First-principles data

Q: What does rVV10 give for triclinic C<sub>4</sub>N<sub>5</sub>Te<sub>3</sub> in P-1, No. 2 (at p = 4.5 GPa)?
A: The volume is 14.3 Å³/atom.